First-principles data

[HSE06] orthorhombic SrLaScO4 (space group Cmc21, no. 36): theoretical Eg^dir = 5.40 eV
[HSE06] cubic RbSnI3: theoretical Eg^dir = 0.46 eV
[HSE06] monoclinic Cs2Pb2S3 (space group Cm, no. 8): theoretical Eg^dir = 2.73 eV
[HSE06] pyrargyrite (Ag3SbS3): theoretical Eg^dir = 2.32 eV